Relaxed structures from a DFT study of an In dangling bond (backed by two P and one O) near the interface of Al2O3 on In-terminated InP(001)

They can include metastable forms and reference structures, such as a clean host or a free molecule. Learned potentials proposed many of the starting structures, and made any amorphous part.

A reaction's end (Al58H3In56O98P48, charge +1), relaxed in r2SCAN:
263
Lattice="11.8136 0 0 0 11.8136 0 0.3338 0.4991 31.6408" pbc="T T T"
In 8.978 3.051 0.2
In 11.474 6.29 0.192
O 7.725 10.872 0.165
In 2.544 3.14 0.346
In 0.267 11.6 0.328
In 5.85 0.273 0.353
In 8.652 9.124 0.795
In 2.989 8.998 1.102
P 4.449 4.544 1.406
P 7.437 1.724 1.719
P 10.274 4.628 1.731
P 7.183 7.345 1.785
P 1.386 1.504 1.863
P 1.346 7.344 1.857
P 10.434 10.517 1.938
P 4.61 10.568 2.049
In 5.88 3.169 3.128
In 8.882 0.225 3.235
In 11.73 3.106 3.227
In 3.011 5.912 3.166
In 8.787 6.019 3.268
In 2.973 0.18 3.386
In 5.914 8.898 3.419
In 11.821 8.965 3.374
P 4.494 1.696 4.723
P 1.503 4.508 4.679
P 7.314 4.566 4.739
P 7.456 10.472 4.714
P 10.306 1.669 4.774
P 4.356 7.433 4.757
P 10.3 7.475 4.752
P 1.498 10.468 4.798
In 5.949 0.146 6.178
In 11.811 0.17 6.217
In 2.978 3.1 6.225
In 8.82 3.124 6.234
In 11.849 6.02 6.178
In 8.894 9.014 6.237
In 5.897 6.043 6.251
In 2.955 8.982 6.257
P 1.496 1.631 7.687
P 7.385 1.618 7.704
P 4.428 4.575 7.717
P 10.349 4.583 7.674
P 1.468 7.511 7.696
P 7.387 7.55 7.686
P 4.46 10.492 7.666
P 10.358 10.498 7.699
In 8.895 6.088 9.15
In 2.982 0.156 9.157
In 8.887 0.163 9.178
In 5.925 3.114 9.181
In 11.83 3.114 9.162
In 2.967 6.066 9.178
In 5.927 9.034 9.172
In 11.827 9.017 9.17
P 4.442 1.647 10.642
P 10.372 1.637 10.649
P 1.47 4.618 10.64
P 7.418 4.617 10.623
P 4.463 7.534 10.639
P 1.482 10.512 10.63
P 7.41 10.502 10.646
P 10.365 7.544 10.652
In 5.967 0.212 12.108
In 2.966 3.154 12.088
In 8.917 3.165 12.092
In 5.971 6.092 12.137
In 2.951 9.008 12.065
In 8.889 9.024 12.116
In 11.839 6.086 12.159
In 11.841 11.981 12.154
P 4.448 10.494 13.472
P 1.479 1.73 13.583
P 7.445 1.722 13.565
P 4.464 4.604 13.572
P 10.378 4.595 13.637
P 7.476 7.536 13.639
P 1.498 7.592 13.623
P 10.328 10.501 13.613
In 3.025 12.025 14.896
In 2.998 6.082 15.038
In 5.985 9.135 14.961
In 8.91 0.263 15.061
In 5.932 3.141 15.067
In 11.757 8.994 15.116
In 11.833 3.151 15.174
In 8.936 6.035 15.168
P 4.621 1.441 16.446
P 4.604 7.554 16.431
P 1.4 10.713 16.356
P 7.271 10.741 16.46
P 7.41 4.545 16.639
P 1.557 4.669 16.58
P 10.394 1.612 16.66
P 10.473 7.42 16.735
In 2.974 9.103 17.428
In 8.817 9.108 17.541
In 3.045 2.92 17.651
In 6.326 6.427 17.953
In 0.341 0.413 18.17
In 8.834 2.971 18.158
O 1.483 7.94 18.337
In 6.034 0.34 18.445
In 0.455 6.157 18.418
O 7.288 8.106 18.606
O 1.495 2.024 18.783
O 7.748 1.403 19.155
O 4.433 3.314 19.15
H 9.609 4.036 19.282
O 2.648 10.155 19.278
O 8.596 10.249 19.355
O 3.365 5.994 19.646
Al 1.282 8.995 19.712
O 4.3 0.688 19.761
O 5.604 10.249 19.796
O 0.669 4.61 19.892
Al 7.113 9.304 19.909
Al 4.582 4.826 19.98
O 6.065 5.82 19.965
O 11.388 9.359 19.958
O 11.52 11.799 20.104
Al 1.09 2.932 20.225
Al 10.07 10.679 20.309
Al 3.943 10.849 20.296
O 11.714 6.977 20.618
Al 4.344 2.238 20.738
Al 7.923 1.438 20.962
O 11.384 2.486 21.016
O 6.215 2.196 21.144
Al 3.057 6.817 21.113
O 2.241 8.338 21.068
O 2.565 2.952 21.213
O 9.492 0.48 21.334
Al 0.416 5.52 21.372
O 7.134 8.259 21.39
Al 6.179 6.734 21.519
Al 10.94 8.367 21.48
O 4.721 4.039 21.581
O 9.553 9.587 21.612
O 8.495 3.086 21.706
Al 11.351 0.808 21.77
O 3.151 10.669 21.96
Al 10.225 3.287 22.13
Al 6.666 3.709 22.12
O 2.081 5.664 22.117
O 4.511 6.921 22.115
O 7.268 11.995 22.177
O 4.224 1.203 22.357
O 10.898 4.917 22.387
O 1.21 0.936 22.555
Al 3.042 4.095 22.566
O 6.893 5.474 22.558
O 9.838 7.422 22.621
Al 2.136 9.275 22.581
Al 8.451 8.613 22.68
O 0.317 9.099 22.659
Al 5.902 1.118 22.813
Al 8.923 11.565 23.018
Al 2.815 12.131 23.007
O 10.819 11.522 23.216
O 10.931 2.371 23.477
O 6.442 2.731 23.59
Al 10.225 6.056 23.626
O 1.596 3.749 23.761
O 2.872 8.14 23.75
Al 0.976 2.082 23.936
O 4.119 4.767 23.868
Al 3.82 6.601 23.935
O 8.533 10.029 23.87
O 7.611 7.757 24.04
Al 11.752 10.269 23.958
O 8.774 1.147 24.19
Al 7.199 6.074 24.245
O 1.776 10.385 24.201
O 8.917 5.247 24.452
O 6.057 0.505 24.612
O 2.771 1.214 24.571
O 11.694 6.404 24.581
Al 7.271 1.793 24.815
Al 1.155 5.145 24.837
O 5.318 6.911 24.809
Al 10.253 1.699 25.105
Al 2.397 9.022 25.204
Al 5.054 4.516 25.325
O 2.587 6.024 25.345
Al 8.177 9.006 25.301
O 12.046 1.48 25.416
O 6.772 4.801 25.411
O 10.995 9.627 25.414
O 6.364 9.627 25.589
O 9.449 7.659 25.77
Al 8.506 4.189 25.899
Al 11.359 7.814 25.857
O 10.199 3.372 26.011
Al 5.419 8.21 26.02
Al 3.696 1.39 26.051
O 4.648 2.941 26.129
Al 6.07 11.287 26.051
O 7.808 2.56 26.254
O 3.738 8.82 26.316
O 1.045 4.348 26.442
O 1.249 8.375 26.352
O 9.755 0.529 26.521
O 4.566 11.839 26.833
O 4.548 5.358 26.919
O 8.593 9.792 26.915
Al 10.273 10.569 26.888
Al 0.738 1.023 26.987
Al 2.643 5.221 27.048
O 11.106 6.598 27.203
Al 9.337 6.708 27.243
O 6.604 7.502 27.202
O 12.079 11.223 27.248
O 2.391 1.472 27.329
Al 11.426 3.663 27.255
O 8.657 5.11 27.444
O 6.948 12.168 27.361
Al 8.456 1.338 27.594
Al 2.624 8.143 27.691
Al 4.863 3.691 27.83
O 11.611 2.066 28.091
O 1.95 6.502 28.076
Al 5.602 6.352 28.19
O 3.112 3.96 28.274
Al 7.697 8.926 28.28
O 10.824 9.493 28.445
O 4.197 7.582 28.457
Al 5.453 12.257 28.482
O 6.191 4.631 28.597
Al 0.304 6.217 28.556
O 4.761 2.125 28.676
O 8.631 2.721 28.746
O 8.866 7.539 28.673
O 6.123 9.701 28.681
Al 2.96 2.276 28.805
O 11.697 4.511 28.836
O 2.021 9.567 28.821
Al 0.428 10.422 28.774
Al 7.928 4.287 28.899
O 9.245 12.169 29.08
Al 10.692 1.282 29.439
O 3.791 11.84 29.537
Al 5.199 8.531 29.566
Al 10.049 8.437 29.697
O 11.551 7.212 29.816
O 8.513 9.613 29.816
O 6.134 7.056 29.883
O 11.878 11.784 29.922
O 6.481 12.143 29.935
Al 8.037 11.288 30.048
Al 2.989 10.341 30.069
O 1.952 2.485 30.219
Al 0.516 3.59 30.236
H 4.014 0.505 30.362
O 8.126 4.819 30.616
O 10.929 2.527 30.741
O 4.151 9.231 30.756
O 1.184 4.811 31.307
O 10.297 8.389 31.464
O 2.104 10.738 31.505
H 4.648 1.804 31.612
In 6.743 6.138 31.609

A reaction's end (Al58H3In56O98P48, charge +1), relaxed in r2SCAN:
263
Lattice="11.8136 0 0 0 11.8136 0 0.3338 0.4991 31.6408" pbc="T T T"
In 8.962 3.053 0.144
O 7.911 10.867 0.104
In 11.471 6.329 0.179
In 2.767 3.37 0.315
In 6.06 0.028 0.42
In 0.131 11.469 0.405
In 8.746 9.124 0.854
In 2.964 9.054 0.996
P 4.505 4.754 1.582
P 1.425 1.585 1.689
P 7.385 1.778 1.696
P 10.273 4.642 1.681
P 1.36 7.393 1.837
P 7.217 7.401 1.795
P 4.553 10.626 2.037
P 10.405 10.53 2.106
In 11.798 3.139 3.135
In 5.867 3.245 3.172
In 2.914 0.305 3.329
In 8.845 0.332 3.289
In 3.025 6.049 3.257
In 8.818 6.045 3.262
In 0.062 8.966 3.437
In 5.933 8.971 3.402
P 4.479 1.737 4.718
P 10.352 1.76 4.746
P 1.505 4.557 4.666
P 7.448 10.536 4.729
P 7.351 4.609 4.752
P 10.314 7.493 4.771
P 4.388 7.555 4.803
P 1.535 10.537 4.791
In 5.935 0.202 6.193
In 11.818 0.223 6.202
In 2.978 3.156 6.223
In 8.86 3.178 6.246
In 11.862 6.043 6.199
In 8.904 9.059 6.234
In 5.921 6.1 6.252
In 2.977 9.078 6.297
P 1.501 1.678 7.684
P 7.403 1.669 7.693
P 4.441 4.627 7.704
P 10.367 4.627 7.704
P 1.484 7.564 7.689
P 7.405 7.6 7.692
P 10.371 10.547 7.685
P 4.476 10.562 7.709
In 2.981 0.218 9.18
In 8.896 0.204 9.174
In 11.846 3.149 9.181
In 5.937 3.163 9.175
In 2.98 6.114 9.175
In 8.905 6.136 9.166
In 5.943 9.076 9.189
In 11.835 9.062 9.167
P 4.458 1.7 10.645
P 1.488 4.661 10.641
P 7.426 4.658 10.626
P 4.474 7.572 10.641
P 1.487 10.553 10.633
P 10.379 1.67 10.652
P 10.379 7.59 10.657
P 7.428 10.544 10.651
In 5.976 0.25 12.111
In 2.977 3.196 12.098
In 8.923 3.199 12.096
In 5.977 6.127 12.145
In 2.956 9.043 12.067
In 8.9 9.062 12.127
In 11.844 0.2 12.165
In 11.85 6.122 12.163
P 4.457 10.526 13.467
P 1.489 1.763 13.582
P 7.454 1.755 13.566
P 4.473 4.641 13.581
P 10.387 4.627 13.634
P 1.508 7.624 13.625
P 7.486 7.568 13.641
P 10.338 10.533 13.624
In 3.031 0.237 14.899
In 3 6.11 15.047
In 5.987 9.162 14.963
In 8.914 0.292 15.069
In 5.938 3.168 15.072
In 11.765 9.018 15.125
In 11.839 3.179 15.176
In 8.946 6.063 15.174
P 4.632 1.46 16.441
P 4.61 7.577 16.432
P 1.413 10.732 16.36
P 7.278 10.759 16.46
P 7.421 4.566 16.637
P 1.56 4.693 16.585
P 10.405 1.637 16.658
P 10.486 7.439 16.739
In 2.977 9.116 17.439
In 8.821 9.12 17.54
In 3.044 2.93 17.643
In 6.327 6.437 17.954
In 0.339 0.421 18.173
In 8.844 2.988 18.163
O 1.488 7.952 18.348
In 6.042 0.347 18.447
In 0.467 6.166 18.445
O 7.292 8.115 18.598
O 1.502 2.028 18.775
O 7.774 1.4 19.135
O 4.433 3.319 19.139
H 9.615 4.068 19.273
O 2.657 10.155 19.291
O 8.605 10.249 19.354
O 4.301 0.684 19.741
O 3.36 5.996 19.65
Al 1.292 9.002 19.73
O 5.612 10.25 19.799
O 0.683 4.602 19.898
Al 7.12 9.305 19.912
Al 4.579 4.826 19.978
O 6.058 5.825 19.959
O 11.395 9.347 19.973
O 11.529 11.789 20.099
Al 1.098 2.922 20.227
Al 10.08 10.667 20.314
Al 3.955 10.848 20.305
O 11.709 6.957 20.621
Al 4.359 2.235 20.724
Al 7.94 1.424 20.945
O 11.385 2.475 20.998
O 6.23 2.182 21.109
Al 3.059 6.814 21.122
O 2.239 8.334 21.087
O 2.572 2.937 21.216
O 9.505 0.462 21.328
Al 0.421 5.505 21.382
O 7.134 8.247 21.382
Al 6.174 6.726 21.523
Al 10.94 8.35 21.488
O 4.73 4.023 21.569
O 9.547 9.566 21.609
O 8.508 3.071 21.683
Al 11.35 0.803 21.78
O 3.155 10.653 21.972
Al 10.233 3.269 22.123
Al 6.669 3.687 22.099
O 2.086 5.657 22.121
O 4.511 6.924 22.123
O 7.277 11.964 22.137
O 4.25 1.18 22.323
O 10.902 4.898 22.39
O 1.212 0.913 22.535
O 6.897 5.452 22.538
Al 3.04 4.081 22.572
O 9.835 7.4 22.628
Al 2.131 9.264 22.611
Al 8.444 8.586 22.675
O 0.311 9.075 22.67
Al 5.924 1.087 22.792
Al 8.922 11.534 23.005
Al 2.83 12.142 22.97
O 10.815 11.493 23.217
O 10.942 2.326 23.451
O 6.462 2.698 23.555
Al 10.229 6.032 23.632
O 1.584 3.733 23.759
O 4.115 4.765 23.849
O 2.854 8.115 23.781
Al 0.999 2.05 23.938
Al 3.787 6.577 23.941
O 8.518 9.999 23.861
O 7.58 7.72 24.024
Al 11.745 10.244 23.971
O 8.774 1.131 24.158
Al 7.223 6.024 24.225
O 1.759 10.347 24.232
O 8.916 5.203 24.439
O 2.77 1.236 24.516
O 6.092 0.466 24.581
O 11.693 6.376 24.593
Al 7.273 1.772 24.791
Al 1.152 5.11 24.863
O 5.273 6.844 24.856
Al 10.252 1.651 25.085
Al 2.379 8.992 25.245
Al 8.153 8.975 25.287
O 12.041 1.434 25.404
Al 5.013 4.613 25.357
O 6.759 4.791 25.413
O 2.587 5.96 25.385
O 10.981 9.597 25.422
O 6.342 9.587 25.574
O 9.424 7.617 25.753
Al 8.484 4.15 25.894
Al 11.344 7.789 25.865
Al 3.709 1.414 26.002
O 10.174 3.326 25.989
Al 5.388 8.182 26.028
Al 6.07 11.262 26.041
O 4.609 2.999 26.09
O 7.777 2.525 26.248
O 1.227 8.34 26.391
O 3.714 8.77 26.36
O 9.717 0.493 26.491
O 1.018 4.298 26.458
O 4.562 11.834 26.745
O 8.572 9.747 26.901
Al 10.248 10.548 26.884
Al 0.759 0.997 26.979
O 4.499 5.359 27.001
Al 2.615 5.11 27.123
Al 11.393 3.603 27.24
O 11.082 6.569 27.198
Al 9.316 6.67 27.231
O 6.543 7.496 27.247
O 2.406 1.463 27.253
O 12.047 11.214 27.282
O 8.643 5.07 27.435
O 6.942 12.092 27.397
Al 8.415 1.315 27.579
Al 2.587 8.111 27.746
Al 4.852 3.675 27.84
O 11.569 2.014 28.066
O 1.926 6.438 28.111
Al 7.641 8.884 28.247
O 3.103 3.798 28.33
Al 5.54 6.361 28.26
O 10.8 9.45 28.429
Al 12.082 6.165 28.548
Al 5.404 12.167 28.511
O 4.947 2.095 28.567
O 6.161 4.664 28.639
O 4.138 7.575 28.55
O 6.078 9.732 28.625
O 8.829 7.497 28.657
Al 3.149 1.964 28.819
O 8.563 2.698 28.759
O 11.65 4.464 28.821
Al 0.399 10.381 28.793
Al 7.884 4.279 28.895
O 1.998 9.564 28.872
O 9.232 12.146 29.036
Al 10.681 1.237 29.427
O 3.671 12.018 29.354
Al 5.159 8.597 29.563
Al 10.006 8.416 29.668
O 11.47 7.129 29.814
O 8.46 9.559 29.781
O 6.107 7.131 29.929
O 1.744 2.217 29.989
Al 3.003 10.566 29.989
Al 8.052 11.24 29.982
O 11.787 11.712 29.976
O 6.45 12.052 30.01
Al 0.487 3.557 30.198
O 8.108 4.845 30.611
O 10.898 2.51 30.725
O 4.172 9.437 30.707
H 1.937 1.772 30.827
H 4.143 2.96 30.869
O 1.276 4.727 31.226
O 10.377 8.487 31.424
O 2.096 10.838 31.476
In 6.754 6.189 31.62

A reaction's end (Al58H3In56O98P48, charge +1), relaxed in r2SCAN:
263
Lattice="11.8136 0 0 0 11.8136 0 0.3338 0.4991 31.6408" pbc="T T T"
In 8.982 3.036 0.139
O 7.897 10.817 0.113
In 11.437 6.29 0.156
In 2.437 3.314 0.331
In 0.316 11.72 0.257
In 6.068 11.782 0.464
In 8.79 9.121 0.891
In 2.936 9.024 0.979
P 4.441 4.604 1.391
P 7.424 1.727 1.695
P 10.245 4.626 1.713
P 1.337 7.358 1.814
P 7.207 7.391 1.791
P 1.413 1.583 1.859
P 10.519 10.609 1.946
P 4.521 10.59 2.047
In 5.857 3.19 3.106
In 8.909 0.264 3.244
In 11.73 3.155 3.231
In 3.01 5.967 3.161
In 8.79 6.031 3.271
In 2.946 0.259 3.414
In 5.914 8.94 3.402
In 0.039 8.995 3.358
P 4.503 1.734 4.735
P 1.508 4.556 4.677
P 7.305 4.576 4.721
P 4.36 7.479 4.747
P 10.312 7.506 4.729
P 7.458 10.51 4.698
P 10.319 1.71 4.78
P 1.512 10.496 4.8
In 5.959 0.175 6.184
In 11.816 0.194 6.22
In 2.974 3.143 6.228
In 8.819 3.155 6.237
In 5.899 6.07 6.236
In 11.85 6.06 6.179
In 8.897 9.038 6.219
In 2.968 9.017 6.268
P 7.391 1.647 7.707
P 1.501 1.659 7.683
P 4.433 4.61 7.712
P 10.352 4.616 7.669
P 1.474 7.544 7.696
P 7.392 7.574 7.671
P 4.472 10.524 7.672
P 10.356 10.52 7.69
In 2.986 0.186 9.162
In 8.892 0.186 9.18
In 5.926 3.144 9.182
In 11.831 3.141 9.161
In 2.97 6.095 9.181
In 8.896 6.116 9.15
In 11.828 9.046 9.171
In 5.937 9.055 9.173
P 4.448 1.674 10.641
P 10.377 1.66 10.646
P 1.474 4.641 10.637
P 7.422 4.643 10.622
P 4.47 7.558 10.638
P 1.486 10.538 10.628
P 7.417 10.523 10.645
P 10.368 7.569 10.651
In 5.971 0.233 12.109
In 2.967 3.176 12.092
In 8.919 3.186 12.094
In 5.973 6.114 12.142
In 2.953 9.03 12.066
In 8.893 9.046 12.122
In 11.841 6.107 12.162
In 11.845 12.004 12.159
P 4.452 10.513 13.47
P 7.449 1.741 13.564
P 1.484 1.75 13.585
P 4.467 4.624 13.574
P 10.382 4.614 13.637
P 1.502 7.611 13.622
P 7.481 7.555 13.641
P 10.334 10.521 13.616
In 3.028 12.042 14.902
In 2.998 6.098 15.044
In 5.987 9.152 14.964
In 8.913 0.28 15.066
In 5.934 3.157 15.071
In 11.761 9.01 15.122
In 11.835 3.169 15.181
In 8.943 6.053 15.175
P 4.628 1.453 16.447
P 4.608 7.568 16.431
P 1.407 10.725 16.36
P 7.275 10.755 16.461
P 7.416 4.558 16.639
P 1.56 4.684 16.587
P 10.4 1.626 16.662
P 10.483 7.432 16.739
In 2.978 9.113 17.436
In 8.821 9.118 17.54
In 3.046 2.928 17.655
In 6.325 6.433 17.957
In 0.341 0.418 18.179
In 8.837 2.98 18.166
O 1.49 7.949 18.344
In 0.47 6.163 18.445
In 6.037 0.346 18.455
O 7.29 8.114 18.597
O 1.499 2.027 18.782
O 7.76 1.404 19.15
O 4.434 3.316 19.15
H 9.612 4.056 19.278
O 2.658 10.158 19.287
O 8.604 10.252 19.352
O 3.36 5.993 19.653
Al 1.293 9.002 19.724
O 4.301 0.688 19.759
O 5.612 10.254 19.797
O 0.679 4.604 19.903
Al 7.119 9.306 19.91
Al 4.58 4.825 19.986
O 6.059 5.824 19.963
O 11.397 9.354 19.965
O 11.527 11.796 20.107
Al 1.097 2.925 20.233
Al 10.078 10.674 20.314
Al 3.951 10.849 20.308
O 11.716 6.964 20.62
Al 4.353 2.235 20.743
Al 7.93 1.432 20.96
O 11.385 2.48 21.011
O 6.221 2.189 21.134
Al 3.059 6.813 21.125
O 2.244 8.336 21.079
O 2.571 2.941 21.221
O 9.498 0.47 21.334
Al 0.419 5.51 21.385
O 7.135 8.252 21.381
Al 6.176 6.73 21.525
Al 10.944 8.357 21.483
O 4.725 4.031 21.582
O 9.553 9.57 21.603
O 8.502 3.077 21.7
Al 11.352 0.808 21.785
O 3.156 10.659 21.971
Al 10.23 3.276 22.132
Al 6.666 3.696 22.119
O 2.084 5.659 22.125
O 4.511 6.919 22.124
O 7.272 11.98 22.162
O 4.238 1.187 22.355
O 10.897 4.907 22.392
O 1.214 0.923 22.554
Al 3.043 4.087 22.577
O 6.892 5.462 22.551
O 9.838 7.409 22.622
Al 2.138 9.267 22.6
Al 8.449 8.597 22.672
O 0.318 9.087 22.664
Al 5.914 1.096 22.82
Al 8.922 11.554 23.015
Al 2.822 12.131 23.005
O 10.818 11.506 23.219
O 10.94 2.342 23.465
O 6.454 2.71 23.58
Al 10.222 6.045 23.633
O 1.591 3.743 23.762
O 2.864 8.125 23.771
Al 0.995 2.066 23.948
O 4.121 4.76 23.869
O 8.527 10.014 23.856
Al 3.803 6.584 23.953
O 7.591 7.742 24.025
Al 11.753 10.257 23.964
O 8.778 1.141 24.179
Al 7.194 6.054 24.24
O 1.773 10.368 24.217
O 8.908 5.227 24.448
O 6.09 0.478 24.614
O 2.763 1.231 24.557
O 11.698 6.39 24.58
Al 7.275 1.779 24.812
O 5.302 6.883 24.831
Al 1.161 5.132 24.853
Al 10.254 1.676 25.101
Al 2.39 9.007 25.231
Al 8.162 8.997 25.283
O 12.043 1.473 25.425
Al 5.027 4.55 25.359
O 6.758 4.793 25.414
O 2.593 5.991 25.375
O 10.989 9.612 25.413
O 6.353 9.617 25.582
O 9.437 7.638 25.743
Al 8.487 4.167 25.892
Al 11.354 7.803 25.851
Al 3.689 1.409 26.049
O 10.18 3.348 25.997
Al 5.402 8.206 26.017
O 4.628 2.965 26.133
Al 6.07 11.281 26.081
O 7.786 2.54 26.262
O 3.726 8.791 26.344
O 1.036 4.318 26.445
O 1.236 8.359 26.375
O 9.73 0.519 26.519
O 4.562 11.854 26.794
O 8.582 9.771 26.893
Al 10.261 10.561 26.883
Al 0.763 1.015 26.992
O 4.517 5.356 26.972
Al 2.627 5.141 27.112
Al 11.412 3.633 27.232
O 11.093 6.579 27.18
Al 9.329 6.682 27.214
O 6.563 7.502 27.22
O 12.066 11.221 27.246
O 2.399 1.487 27.317
O 8.644 5.087 27.43
O 6.931 12.132 27.434
Al 8.419 1.331 27.598
Al 2.6 8.129 27.73
Al 4.839 3.684 27.861
O 11.61 2.053 28.093
O 1.933 6.464 28.098
Al 5.56 6.367 28.229
Al 7.654 8.894 28.235
O 3.106 3.85 28.333
O 10.808 9.489 28.436
Al 12.089 6.193 28.541
O 4.157 7.577 28.519
O 6.17 4.667 28.636
O 8.843 7.508 28.637
O 6.088 9.732 28.61
Al 5.381 12.203 28.552
O 4.907 2.142 28.691
O 8.593 2.715 28.771
O 11.653 4.491 28.807
O 2.021 9.574 28.847
Al 0.429 10.4 28.765
Al 3.08 2 28.918
Al 7.902 4.294 28.891
O 9.23 12.159 29.063
Al 10.681 1.254 29.415
O 3.667 12.026 29.378
Al 5.17 8.596 29.546
Al 10.008 8.426 29.659
O 11.499 7.19 29.787
O 8.469 9.566 29.757
O 6.128 7.134 29.9
O 11.859 11.774 29.906
Al 3.017 10.561 29.986
Al 8.045 11.234 29.988
O 6.444 12.051 30.037
Al 0.53 3.545 30.151
O 1.974 2.464 30.274
O 8.132 4.844 30.608
H 5.275 2.523 30.691
O 10.941 2.496 30.726
O 4.181 9.421 30.7
O 1.105 4.84 31.221
H 5.295 2.758 31.411
O 10.293 8.391 31.431
O 2.091 10.81 31.459
In 6.774 6.194 31.587
